First-principles data

* cubic Rb2Te: PET-OMAD-S (machine-learned potential) polycrystalline longitudinal sound velocity 2.477 km s⁻¹, transverse wave speed c_T in a polycrystalline solid 1.339 km s⁻¹, Θ_D (elastic) 120.8 K